At the MACE-MPA-0+D3(BJ) (machine-learned potential) level, a Sn dopant on an Al site in AlH₆IO₄ (space group #15) (1 out of 4) shows a substitution energy E_sub of 4.8 eV.
According to optB88-vdW, a S dopant on an As site (site 1 of 5) in As₅GaIn₅Sb (space group #8) (1 out of 15) (remark: doubtful: it includes the strain energy of another functional's geometry) has a substitution energy E_sub of -0.5 eV.
According to hybrid DFT (HSE06), an In dopant on an Al site (next to 12 Ti) in Al₃Ti₈ (space group #12) (1 out of 9) has a substitution energy E_sub of 0.4 eV.
At the DFT-PBEsol level, an Al dopant on a Co site in CoV (space group #221) (1 out of 16) shows a substitution energy E_sub of 0.2 eV.
At the DFT (r2SCAN) level, Sb substituting for Mg in MgPb3S4 (space group C2/m) (1 in 6) (remark: doubtful) shows a substitution energy E_sub of 3.3 eV.
According to DFT (r2SCAN), Se substituting for As (next to 3 Al and 1 Ga) in GaAl5As3Sb3 (space group P3m1) (1 in 12) (remark: doubtful) has a substitution energy E_sub of 0.4 eV.
At the hybrid DFT (HSE06) level, Mo substituting for Ta in MgTiTa (space group P4/nmm) (1 in 8) shows a substitution energy E_sub of -0.4 eV.
At the PET-OMat-S (machine-learned potential) level, a W dopant on a Ta site (site 1 of 2) in IrTa (space group #51) (1 out of 12) shows a substitution energy E_sub of 0.7 eV.
According to DFT (LDA), a P dopant on a C site (site 2 of 4) in C₆Si₅Sn (space group #146) (1 out of 24) (remark: doubtful: it includes the strain energy of another functional's geometry) has a substitution energy E_sub of 2.0 eV.
At the DFT-PBEsol level, an Ag dopant on a Ti site (13-fold site) in IrTi₄Zr (space group #12) (1 out of 24) shows a substitution energy E_sub of 0.5 eV.
At the r2SCAN+rVV10 level, a Mg dopant on a Mn site in Ba₃Mn₂O₉W (space group #164) (1 out of 4) shows a substitution energy E_sub of -1.6 eV.
According to DFT (r2SCAN), an Au dopant on a Ga site in corundum-type gallium(III) oxide (1 out of 16) has a substitution energy E_sub of 6.9 eV.
According to PET-OMAD-S+D3(BJ) (machine-learned potential), a Sb dopant on a Cu site in CCuNS (space group #186) (1 out of 8) has a substitution energy E_sub of 2.3 eV.
At the DFT-PBEsol level, P substituting for Te (next to 3 Cd and 1 Hg) in MgCdHg3Te5 (space group Cm) (1 in 15) shows a substitution energy E_sub of 1.2 eV.
At the hybrid DFT (HSE06) level, a Pb dopant on a Ru site in Ba₂LaO₆Ru (space group #148) (1 out of 4) (remark: not the ground state; doubtful: it includes the strain energy of another functional's geometry) shows a substitution energy E_sub of 3.3 eV.
At the PET-MAD-S 1.6 (machine-learned potential) level, a S dopant on a C site in CPSc₃ (space group #63) (1 out of 6) shows a substitution energy E_sub of -2.2 eV.
According to DFT (r2SCAN), a Ta dopant on an In site in D019 InNi₃ (1 out of 6) has a substitution energy E_sub of -1.1 eV.
According to DFT-PBEsol, Y substituting for Ba (4-fold site) in Ba5SrMg4 (space group P4/mmm) (1 in 20) has a substitution energy E_sub of 0.6 eV.
According to rSCAN, an In dopant on a Sn site in O₄SnW (space group #198) (1 out of 4) (remark: doubtful: it includes the strain energy of another functional's geometry) has a substitution energy E_sub of 0.8 eV.
At the MACE-MPA-0+D3(BJ) (machine-learned potential) level, a Br dopant on a P site in tantalum phosphide (TaP) (space group #109) (1 out of 18) shows a substitution energy E_sub of 3.1 eV.
According to DFT (r2SCAN), an Au dopant on a Pd site (site 1 of 2) in La₈Pd₅Pt (space group #82) (1 out of 10) has a substitution energy E_sub of 0.0 eV.
At the PET-OMat-S (machine-learned potential) level, a Cd dopant on a Si site in cristobalite silicon dioxide (space group #92) (1 out of 8) shows a substitution energy E_sub of 10.1 eV.
At the hybrid DFT (HSE06) level, a Zr dopant on a Ti site (6-fold site) in CoTi₂ (space group #227) (1 out of 16) shows a substitution energy E_sub of 0.2 eV.
At the PET-OMAD-S (machine-learned potential) level, an As dopant on a Se site (next to 3 Sb) in Ge₂Sb₄Se₃Te₅ (space group #8) (1 out of 9) (remark: doubtful: it includes the strain energy of another functional's geometry) shows a substitution energy E_sub of 0.4 eV.